Computed values

TbCo4B [P6/mmm], (10-11) surface, ending in half a plane of Tb over Co; DFT-r2SCAN; scalar surface stress ½ Tr f (positive if tensile) 0.9 N/m
C16H12NiO12(102) surface [#2], H termination above a half-occupied layer of H, O, O and CO2; r²SCAN+rVV10; scalar surface stress ½ Tr f (positive if tensile) 0.5 N/m
NbO2(001) surface [#141], NbO2 termination above NbO2; DFT-r2SCAN; scalar surface stress ½ Tr f (positive if tensile) 1.4 N/m
La3O7Ti2(101) surface [#139], a half-occupied layer of La termination above O, La and O; DFT-r2SCAN; scalar surface stress ½ Tr f (positive if tensile) 0.9 N/m
MoMn2P12 [C2/c], (001) surface, ending in P over Mn; DFT-r2SCAN; scalar surface stress ½ Tr f (positive if tensile) 2.3 N/m
H3Lu(10-11) surface [#165], 2 H termination above H, Lu, H3Lu, Lu, 2 H, H, H, 2 H, Lu and LuH2; DFT-r2SCAN; scalar surface stress ½ Tr f (positive if tensile) 0.8 N/m
IrRh4Y5(110) surface [#123], IrRh4Y5 termination above IrRh4Y5; DFT-r2SCAN; scalar surface stress ½ Tr f (positive if tensile) 2.5 N/m
In2LiRh(100) surface [#225], a half-occupied layer of In termination above LiRh; DFT-r2SCAN; scalar surface stress ½ Tr f (positive if tensile) 1.0 N/m
Tm3Ir [Pnma], (010) surface, ending in Tm over TmIr; DFT-r2SCAN; scalar surface stress ½ Tr f (positive if tensile) 1.2 N/m
Sc5Si2Te [I4/mcm], (001) surface, ending in half a plane of Te over 2 Sc; DFT-r2SCAN; scalar surface stress ½ Tr f (positive if tensile) 0.8 N/m
Cu2GaInSe4(102) surface [#121], Se termination above Cu2InGaSe2; DFT-r2SCAN; scalar surface stress ½ Tr f (positive if tensile) 0.3 N/m
Ag2Se [P212121], (001) surface, ending in Se over Ag; DFT-r2SCAN; scalar surface stress ½ Tr f (positive if tensile) -0.3 N/m
Se2Yb(001) surface [#129], Se termination above Yb; DFT-r2SCAN; scalar surface stress ½ Tr f (positive if tensile) 2.2 N/m
Dy2Mo3Si4(100) surface [#14], Si termination above Dy; DFT-r2SCAN; scalar surface stress ½ Tr f (positive if tensile) 2.4 N/m
BaPt2Sn2(010) surface [#11], BaPt2Sn2 termination above BaPt2Sn2; DFT-r2SCAN; scalar surface stress ½ Tr f (positive if tensile) 1.9 N/m
lacunar spinel GaS8Ti4(110) surface, S (out of TiS) termination above a half-occupied layer of S, Ti (out of TiS), GaTi2S4, TiS, 2 S, TiS and GaTi2S4; DFT-r2SCAN; scalar surface stress ½ Tr f (positive if tensile) 0.3 N/m